First-principles data

interstitial H in amorphous Ga2O3, mean over sites by HISS + transition-state theory with r²SCAN prefactors (remark: a learned potential made the glass; not checked against measurements) -> log10 of the lowest-barrier hop's rate per second (charge +1, the proton moves to another O, at 100 °C) 4.1, log10 of the lowest-barrier hop's rate per second (charge +1, the proton moves to another O, at 250 °C) 6.6, log10 of the lowest-barrier hop's rate per second (charge +1, the proton moves to another O, at 400 °C) 8.0
H_i defect in amorphous In-Ga-Zn oxide, cation ratio In:Ga:Zn = 1:3:6, per-site values, averaged by HSE06 + transition-state theory with r²SCAN prefactors (remark: a learned potential made the glass; not checked against measurements) -> log10 of the lowest-barrier hop's rate per second (charge +1, the proton moves to another O, at 100 °C) 4.5, log10 of the lowest-barrier hop's rate per second (charge +1, the proton moves to another O, at 250 °C) 7.0, log10 of the lowest-barrier hop's rate per second (charge +1, the proton moves to another O, at 400 °C) 8.4
interstitial H in amorphous In-Ga-Zn oxide (In:Ga:Zn = 10:1:1), mean over sites by HISS + transition-state theory with r²SCAN prefactors (remark: a learned potential made the glass; not checked against measurements) -> log10 of the lowest-barrier hop's rate per second (charge +1, the proton moves to another O, at 100 °C) 3.7, log10 of the lowest-barrier hop's rate per second (charge +1, the proton moves to another O, at 250 °C) 6.3, log10 of the lowest-barrier hop's rate per second (charge +1, the proton moves to another O, at 400 °C) 7.8
two H trapped at one O vacancy in amorphous In–Ga–Zn–O with an In:Ga:Zn cation ratio of 4:2:3, per-site values, averaged by DD-PBE0 + transition-state theory with r²SCAN prefactors (remark: a learned potential made the glass; not checked against measurements; in r2SCAN it would probably ionise first at some sites; a larger cell would probably lower r2SCAN's barrier at most sites) -> log10 of the lowest-barrier hop's rate per second (charge 0, from two H on metals to H2, at 100 °C) -5.9, log10 of the lowest-barrier hop's rate per second (charge 0, from two H on metals to H2, at 250 °C) -0.4, log10 of the lowest-barrier hop's rate per second (charge 0, from two H on metals to H2, at 400 °C) 2.8
oxygen vacancy in 1:1:2 amorphous In-Ga-Zn oxide (In:Ga:Zn cation ratio), per-site values, averaged by DD-PBE0 + transition-state theory with r²SCAN prefactors (remark: a learned potential made the glass; not checked against measurements; in r2SCAN it would probably ionise first at most sites; a larger cell would probably lower r2SCAN's barrier at some sites) -> log10 of the lowest-barrier hop's rate per second (charge 0, the vacancy moves, at 100 °C) -11.7, log10 of the lowest-barrier hop's rate per second (charge 0, the vacancy moves, at 250 °C) -4.3, log10 of the lowest-barrier hop's rate per second (charge 0, the vacancy moves, at 400 °C) -0.3
interstitial H2 molecule in a-InZnO with In:Zn = 1:3, mean over sites beside voids by r²SCAN + transition-state theory (remark: a learned potential made the glass; not checked against measurements) -> log10 of the lowest-barrier hop's rate per second (charge 0, H2 moves to another place, at 100 °C) 0.4, log10 of the lowest-barrier hop's rate per second (charge 0, H2 moves to another place, at 250 °C) 3.9, log10 of the lowest-barrier hop's rate per second (charge 0, H2 moves to another place, at 400 °C) 5.9
one H substituting for O in amorphous In-Sn-Zn oxide (In:Sn:Zn = 3:1:2), per-site values, averaged by DD-PBE0 + transition-state theory with r²SCAN prefactors (remark: a learned potential made the glass; not checked against measurements; in r2SCAN it would probably ionise first at some sites) -> log10 of the lowest-barrier hop's rate per second (charge +1, H moves among the metals, at 100 °C) -6.8, log10 of the lowest-barrier hop's rate per second (charge +1, H moves among the metals, at 250 °C) -1.1, log10 of the lowest-barrier hop's rate per second (charge +1, H moves among the metals, at 400 °C) 2.1
oxygen vacancy in 2:3:1 amorphous In-Ga-Zn oxide (In:Ga:Zn cation ratio), per-site values, averaged by HSE06 (relaxed in HSE06) + transition-state theory with r²SCAN prefactors (remark: a learned potential made the glass; not checked against measurements) -> log10 of the lowest-barrier hop's rate per second (charge +2, the vacancy moves, at 100 °C) 4.1, log10 of the lowest-barrier hop's rate per second (charge +2, the vacancy moves, at 250 °C) 6.7, log10 of the lowest-barrier hop's rate per second (charge +2, the vacancy moves, at 400 °C) 8.0
an O vacancy holding two H in amorphous Ga-Zn oxide (Ga:Zn = 1:5), mean over sites by HSE06 (relaxed in HSE06) + transition-state theory with r²SCAN prefactors (remark: a learned potential made the glass; not checked against measurements) -> log10 of the lowest-barrier hop's rate per second (charge 0, from two H on metals to H2, at 100 °C) -10.7, log10 of the lowest-barrier hop's rate per second (charge 0, from two H on metals to H2, at 250 °C) -3.7, log10 of the lowest-barrier hop's rate per second (charge 0, from two H on metals to H2, at 400 °C) 0.2
interstitial H2 molecule in a-GaZnO with Ga:Zn = 5:1, mean over sites beside voids by HSE06 (relaxed in HSE06) + transition-state theory with r²SCAN prefactors (remark: a learned potential made the glass; not checked against measurements) -> log10 of the lowest-barrier hop's rate per second (charge 0, from H2 to one H on metal and a hydroxyl, at 100 °C) 0.6, log10 of the lowest-barrier hop's rate per second (charge 0, from H2 to one H on metal and a hydroxyl, at 250 °C) 3.8, log10 of the lowest-barrier hop's rate per second (charge 0, from H2 to one H on metal and a hydroxyl, at 400 °C) 5.6
one H sitting in an O vacancy of amorphous Ga-Zn oxide having Ga:Zn = 1:1, per-site values, averaged by HSE06 + transition-state theory with r²SCAN prefactors (remark: a learned potential made the glass; not checked against measurements) -> log10 of the lowest-barrier hop's rate per second (charge +1, from H on metal to a hydroxyl, at 100 °C) -4.9, log10 of the lowest-barrier hop's rate per second (charge +1, from H on metal to a hydroxyl, at 250 °C) 0.3, log10 of the lowest-barrier hop's rate per second (charge +1, from H on metal to a hydroxyl, at 400 °C) 3.2
an O vacancy holding one H in amorphous In-Ga-Zn oxide (In:Ga:Zn = 2:1:3), mean over sites by r²SCAN + transition-state theory (remark: a learned potential made the glass; not checked against measurements; in r2SCAN it would probably ionise first at some sites) -> log10 of the lowest-barrier hop's rate per second (charge +1, from H on metal to a hydroxyl, at 100 °C) -2.3, log10 of the lowest-barrier hop's rate per second (charge +1, from H on metal to a hydroxyl, at 250 °C) 2.1, log10 of the lowest-barrier hop's rate per second (charge +1, from H on metal to a hydroxyl, at 400 °C) 4.5
H_i defect in amorphous In-Ga-Zn oxide, cation ratio In:Ga:Zn = 3:2:1, per-site values, averaged by r²SCAN + transition-state theory (remark: a learned potential made the glass; not checked against measurements) -> log10 of the lowest-barrier hop's rate per second (charge +1, the proton moves to another O, at 100 °C) 5.7, log10 of the lowest-barrier hop's rate per second (charge +1, the proton moves to another O, at 250 °C) 7.6, log10 of the lowest-barrier hop's rate per second (charge +1, the proton moves to another O, at 400 °C) 8.7
amorphous gallium zinc oxide (Ga:Zn = 1:2 in atomic ratio) with interstitial hydrogen, per-site values, averaged by HSE06 + transition-state theory with r²SCAN prefactors (remark: a learned potential made the glass; not checked against measurements; in r2SCAN it would probably ionise first at some sites; a larger cell would probably lower r2SCAN's barrier at some sites) -> log10 of the lowest-barrier hop's rate per second (charge -1, from H on metal to a hydroxyl, at 100 °C) -3.4, log10 of the lowest-barrier hop's rate per second (charge -1, from H on metal to a hydroxyl, at 250 °C) 1.3, log10 of the lowest-barrier hop's rate per second (charge -1, from H on metal to a hydroxyl, at 400 °C) 4.0
H_i defect in amorphous In-Ga-Zn oxide, cation ratio In:Ga:Zn = 1:4:1, per-site values, averaged by HISS + transition-state theory with r²SCAN prefactors (remark: a learned potential made the glass; not checked against measurements; in r2SCAN it would probably ionise first at some sites) -> log10 of the lowest-barrier hop's rate per second (charge -1, H moves among the metals, at 100 °C) -0.3, log10 of the lowest-barrier hop's rate per second (charge -1, H moves among the metals, at 250 °C) 3.5, log10 of the lowest-barrier hop's rate per second (charge -1, H moves among the metals, at 400 °C) 5.6
interstitial H in amorphous In-Zn oxide (In:Zn = 1:5), mean over sites by DD-PBE0 + transition-state theory with r²SCAN prefactors (remark: a learned potential made the glass; not checked against measurements) -> log10 of the lowest-barrier hop's rate per second (charge +1, the proton moves to another O, at 100 °C) 5.2, log10 of the lowest-barrier hop's rate per second (charge +1, the proton moves to another O, at 250 °C) 7.4, log10 of the lowest-barrier hop's rate per second (charge +1, the proton moves to another O, at 400 °C) 8.7
vacant O site in amorphous In–Ga oxide (In:Ga = 1:1), per-site values, averaged by HSE06 (relaxed in HSE06) + transition-state theory with r²SCAN prefactors (remark: a learned potential made the glass; not checked against measurements) -> log10 of the lowest-barrier hop's rate per second (charge +2, the vacancy moves, at 100 °C) 3.2, log10 of the lowest-barrier hop's rate per second (charge +2, the vacancy moves, at 250 °C) 6.1, log10 of the lowest-barrier hop's rate per second (charge +2, the vacancy moves, at 400 °C) 7.7
one H sitting in an O vacancy of amorphous In-Zn oxide having In:Zn = 1:1, per-site values, averaged by HSE06 + transition-state theory with r²SCAN prefactors (remark: a learned potential made the glass; not checked against measurements; only 9 of 21 sites gave a value; in r2SCAN it would probably ionise first at some sites) -> log10 of the lowest-barrier hop's rate per second (charge +1, H moves among the metals, at 100 °C) -5.4, log10 of the lowest-barrier hop's rate per second (charge +1, H moves among the metals, at 250 °C) 0.0, log10 of the lowest-barrier hop's rate per second (charge +1, H moves among the metals, at 400 °C) 3.0
an O vacancy holding two H in amorphous In-Zn oxide (In:Zn = 1:2), mean over sites by HSE06 (relaxed in HSE06) + transition-state theory with r²SCAN prefactors (remark: a learned potential made the glass; not checked against measurements; a larger cell would probably lower r2SCAN's barrier at some sites) -> log10 of the lowest-barrier hop's rate per second (charge 0, from two H on metals to one H on metal and a hydroxyl, at 100 °C) -1.2, log10 of the lowest-barrier hop's rate per second (charge 0, from two H on metals to one H on metal and a hydroxyl, at 250 °C) 2.8, log10 of the lowest-barrier hop's rate per second (charge 0, from two H on metals to one H on metal and a hydroxyl, at 400 °C) 5.1
amorphous gallium zinc oxide (Ga:Zn = 2:1 in atomic ratio) with interstitial hydrogen, per-site values, averaged by DD-PBE0 + transition-state theory with r²SCAN prefactors (remark: a learned potential made the glass; not checked against measurements; in r2SCAN it would probably ionise first at some sites) -> log10 of the lowest-barrier hop's rate per second (charge -1, H moves among the metals, at 100 °C) 1.6, log10 of the lowest-barrier hop's rate per second (charge -1, H moves among the metals, at 250 °C) 4.9, log10 of the lowest-barrier hop's rate per second (charge -1, H moves among the metals, at 400 °C) 6.7
H_i defect in amorphous In-Ga-Zn oxide, cation ratio In:Ga:Zn = 5:1:3, per-site values, averaged by HSE06 (relaxed in HSE06) + transition-state theory with r²SCAN prefactors (remark: a learned potential made the glass; not checked against measurements; in r2SCAN it would probably ionise first at some sites; a larger cell would probably lower r2SCAN's barrier at some sites) -> log10 of the lowest-barrier hop's rate per second (charge -1, H moves among the metals, at 100 °C) 2.7, log10 of the lowest-barrier hop's rate per second (charge -1, H moves among the metals, at 250 °C) 5.7, log10 of the lowest-barrier hop's rate per second (charge -1, H moves among the metals, at 400 °C) 7.4
H_i defect in amorphous In-Ga-Zn oxide, cation ratio In:Ga:Zn = 2:1:1, per-site values, averaged by DD-PBE0 + transition-state theory with r²SCAN prefactors (remark: a learned potential made the glass; not checked against measurements) -> log10 of the lowest-barrier hop's rate per second (charge +1, the proton moves to another O, at 100 °C) 4.3, log10 of the lowest-barrier hop's rate per second (charge +1, the proton moves to another O, at 250 °C) 6.7, log10 of the lowest-barrier hop's rate per second (charge +1, the proton moves to another O, at 400 °C) 8.1
O vacancy with two H inside, in amorphous InGaO (cation ratio In:Ga = 2:1), per-site values, averaged by HSE06 + transition-state theory with r²SCAN prefactors (remark: a learned potential made the glass; not checked against measurements; in r2SCAN it would probably ionise first at most sites) -> log10 of the lowest-barrier hop's rate per second (charge 0, H moves among the metals, at 100 °C) 0.9, log10 of the lowest-barrier hop's rate per second (charge 0, H moves among the metals, at 250 °C) 4.4, log10 of the lowest-barrier hop's rate per second (charge 0, H moves among the metals, at 400 °C) 6.4
O vacancy with two H inside, in amorphous InGaO (cation ratio In:Ga = 3:1), per-site values, averaged by DD-PBE0 + transition-state theory with r²SCAN prefactors (remark: a learned potential made the glass; not checked against measurements; in r2SCAN it would probably ionise first at some sites; a larger cell would probably lower r2SCAN's barrier at most sites) -> log10 of the lowest-barrier hop's rate per second (charge 0, from two H on metals to one H on metal and a hydroxyl, at 100 °C) -1.4, log10 of the lowest-barrier hop's rate per second (charge 0, from two H on metals to one H on metal and a hydroxyl, at 250 °C) 2.8, log10 of the lowest-barrier hop's rate per second (charge 0, from two H on metals to one H on metal and a hydroxyl, at 400 °C) 5.2
an O vacancy holding two H in amorphous In-Ga-Zn oxide (In:Ga:Zn = 5:1:6), mean over sites by HSE06 (relaxed in HSE06) + transition-state theory with r²SCAN prefactors (remark: a learned potential made the glass; not checked against measurements) -> log10 of the lowest-barrier hop's rate per second (charge 0, H moves among the metals, at 100 °C) 3.6, log10 of the lowest-barrier hop's rate per second (charge 0, H moves among the metals, at 250 °C) 6.3, log10 of the lowest-barrier hop's rate per second (charge 0, H moves among the metals, at 400 °C) 7.8
V_O+2H complex in a-InGaZnO4, per-site values, averaged by DD-PBE0 + transition-state theory with r²SCAN prefactors (remark: a learned potential made the glass; not checked against measurements) -> log10 of the lowest-barrier hop's rate per second (charge 0, H moves among the metals, at 100 °C) 2.8, log10 of the lowest-barrier hop's rate per second (charge 0, H moves among the metals, at 250 °C) 5.8, log10 of the lowest-barrier hop's rate per second (charge 0, H moves among the metals, at 400 °C) 7.4
interstitial H2 molecule in a-InGaO with In:Ga = 1:2, mean over sites beside voids by HSE06 (relaxed in HSE06) + transition-state theory with r²SCAN prefactors (remark: a learned potential made the glass; not checked against measurements) -> log10 of the lowest-barrier hop's rate per second (charge 0, from H2 to one H on metal and a hydroxyl, at 100 °C) 3.5, log10 of the lowest-barrier hop's rate per second (charge 0, from H2 to one H on metal and a hydroxyl, at 250 °C) 6.0, log10 of the lowest-barrier hop's rate per second (charge 0, from H2 to one H on metal and a hydroxyl, at 400 °C) 7.4
two H trapped at one O vacancy in amorphous In–Ga–Zn–O with an In:Ga:Zn cation ratio of 1:2:1, per-site values, averaged by r²SCAN + transition-state theory (remark: a learned potential made the glass; not checked against measurements) -> log10 of the lowest-barrier hop's rate per second (charge 0, from two H on metals to one H on metal and a hydroxyl, at 100 °C) -1.0, log10 of the lowest-barrier hop's rate per second (charge 0, from two H on metals to one H on metal and a hydroxyl, at 250 °C) 2.9, log10 of the lowest-barrier hop's rate per second (charge 0, from two H on metals to one H on metal and a hydroxyl, at 400 °C) 5.2
an O vacancy in amorphous In-Ga-Zn oxide (In:Ga:Zn = 4:1:1), mean over sites by HISS + transition-state theory with r²SCAN prefactors (remark: a learned potential made the glass; not checked against measurements) -> log10 of the lowest-barrier hop's rate per second (charge +2, the vacancy moves, at 100 °C) 4.4, log10 of the lowest-barrier hop's rate per second (charge +2, the vacancy moves, at 250 °C) 6.9, log10 of the lowest-barrier hop's rate per second (charge +2, the vacancy moves, at 400 °C) 8.3
an O vacancy holding one H in amorphous In-Ga-Zn oxide (In:Ga:Zn = 1:3:2), mean over sites by HISS + transition-state theory with r²SCAN prefactors (remark: a learned potential made the glass; not checked against measurements) -> log10 of the lowest-barrier hop's rate per second (charge +1, H moves among the metals, at 100 °C) -11.6, log10 of the lowest-barrier hop's rate per second (charge +1, H moves among the metals, at 250 °C) -4.4, log10 of the lowest-barrier hop's rate per second (charge +1, H moves among the metals, at 400 °C) -0.4
an O vacancy holding one H in amorphous In-Ga oxide (In:Ga = 1:5), mean over sites by HSE06 + transition-state theory with r²SCAN prefactors (remark: a learned potential made the glass; not checked against measurements) -> log10 of the lowest-barrier hop's rate per second (charge +1, from H on metal to a hydroxyl, at 100 °C) -3.5, log10 of the lowest-barrier hop's rate per second (charge +1, from H on metal to a hydroxyl, at 250 °C) 1.3, log10 of the lowest-barrier hop's rate per second (charge +1, from H on metal to a hydroxyl, at 400 °C) 4.0
two H trapped at one O vacancy in amorphous In–Ga–Zn–O with an In:Ga:Zn cation ratio of 3:1:1, per-site values, averaged by DD-PBE0 + transition-state theory with r²SCAN prefactors (remark: a learned potential made the glass; not checked against measurements) -> log10 of the lowest-barrier hop's rate per second (charge 0, from two H on metals to one H on metal and a hydroxyl, at 100 °C) -3.5, log10 of the lowest-barrier hop's rate per second (charge 0, from two H on metals to one H on metal and a hydroxyl, at 250 °C) 1.3, log10 of the lowest-barrier hop's rate per second (charge 0, from two H on metals to one H on metal and a hydroxyl, at 400 °C) 4.1